When a Pd adatom on Au(100) is calculated with transition-state theory on RPBE with r2SCAN+rVV10's prefactor (remark: the same calculation in r2SCAN+rVV10 missed its lab check on barriers), the jump rate per path along the easiest diffusion direction at 25 °C is 0.18 s⁻¹, the jump rate per path along the easiest diffusion direction at 100 °C is 83 s⁻¹, the jump rate per path along the easiest diffusion direction at 250 °C is 89000 s⁻¹ and the jump rate per path along the easiest diffusion direction at 400 °C is 4.3e+06 s⁻¹.

We ran transition-state theory on RPBE with r2SCAN+rVV10's prefactor on a single V adatom on Cu(110) (remark: the same calculation in r2SCAN+rVV10 missed its lab check on barriers; the adatom is metastable, as it's lower once it enters or rearranges the surface; only a scale, as the barrier is under 3 kT) and found that its jump rate per path along the easiest diffusion direction at 400 °C is 1.5e+11 s⁻¹.

We ran transition-state theory on PBEsol with r2SCAN+rVV10's prefactor on a single Co adatom on the Mo(110) surface alloy with 25 at.% Zr in the outermost layer (remark: not checked against measurements; functionals disagree on its spin; the added element's arrangement is assumed) and found that its jump rate per path along the easiest diffusion direction at 25 °C is 1.9e-08 s⁻¹, its jump rate per path along the easiest diffusion direction at 100 °C is 0.00023 s⁻¹, its jump rate per path along the easiest diffusion direction at 250 °C is 10 s⁻¹ and its jump rate per path along the easiest diffusion direction at 400 °C is 3900 s⁻¹.

We ran transition-state theory on r2SCAN+rVV10 on one W atom adsorbed on two Ru monolayers grown pseudomorphically on Pt(111) (remark: not checked against measurements; the program warned about an electronic state; the added element's arrangement is assumed; the prefactor is assumed, and may be tenfold off) and found that its jump rate per path along the easiest diffusion direction at 25 °C is 51 s⁻¹, its jump rate per path along the easiest diffusion direction at 100 °C is 11000 s⁻¹, its jump rate per path along the easiest diffusion direction at 250 °C is 5.2e+06 s⁻¹ and its jump rate per path along the easiest diffusion direction at 400 °C is 1.7e+08 s⁻¹.

When a Pb adatom on Ta(110) is calculated with transition-state theory on PBEsol with r2SCAN+rVV10's prefactor (remark: the same calculation in r2SCAN+rVV10 missed its lab check on barriers; only a scale, as the barrier is under 3 kT), the jump rate per path along the easiest diffusion direction at 400 °C is 4.8e+10 s⁻¹.